Cl12La7Tc (space group R-3) by r²SCAN+rVV10 → mean electron effective mass 2.50 m_e